Computed values

formula  symmetry  system  theory  result  observed
strontium monoxide  Fm-3m  at the lattice parameters of BaO  LDA  computed bandgap energy 2.66 eV  unstrained SrO (phase not stated): band gap 5.7 eV (indirect, approximate)
Mo5W2  C2/m  -1.5% [001] uniaxial strain, lateral dimensions fixed  SevenNet-l3i5 (machine-learned potential)  ΔE vs. the undeformed cell 4.151 meV atom⁻¹; applied uniaxial stress (σ > 0 for tension) -5.597 GPa  -
NbScSr2O6  Amm2  -1.5% (010) biaxial strain  MACE-MPA-0 (machine-learned potential)  V/N 13.7 Å³ per atom  -
InScO3  P3m1  -  MACE-MPA-0+D3(BJ) (machine-learned potential)  lowest optical phonon frequency at Γ (imaginary shown as negative) 65.31 cm-1  -